{"formula": "Ba1 N4 P2", "sg": "Ima2, #46", "xc": "r²SCAN", "density [g/cm³]": 4.55, "cohesive energy [eV/atom]": 5.04}
{"formula": "K3NaCr2O10", "sg": "C2/m", "case": "no spin", "xc": "GGA-PBE", "density [g/cm³]": 2.59, "cohesive energy [eV/atom]": 4.31}
{"formula": "Ge1 In1 Te4 Tl1", "sg": "I-4, #82", "xc": "r²SCAN+rVV10", "density [g/cm³]": 6.09, "cohesive energy [eV/atom]": 2.97}
{"formula": "intermetallic Ca6Au2Pb", "sg": "Immm, #71", "xc": "r²SCAN", "density [g/cm³]": 5.06, "energy above competing phases [meV/atom]": 43, "cohesive energy [eV/atom]": 3.09, "states at Fermi level [per eV per atom]": 0.47}